DFT results

CaCrO3 (space group C2/c); HSE06; calculated band gap: 1.84 eV
Cs8O3I2 (space group C2/m); r2SCAN+rVV10; nearest neighbours (Cs–O): 2.77 Å; nearest neighbours (Cs–I): 3.80 Å
CN2O3Y6 (space group C2/m); r2SCAN; absorption of a small sphere in water (400 to 700 nm): 14 μm²/μm³; absorption of a small sphere in water (700 to 1350 nm): 39 μm²/μm³
CaEuH2I2 (space group P4mm); r2SCAN+rVV10; mean electron mass: 0.52 m_e